Computed values

With PBE+D3(BJ), we obtain for the neutral Mo vacancy (site 1 of 2) in TiMo₃S₈ (space group P6̄m2, No. 187) (36 atoms/cell) an electronic DOS in a window of about ±0.4 eV centered on the Fermi energy of 0.365 states/eV per atom.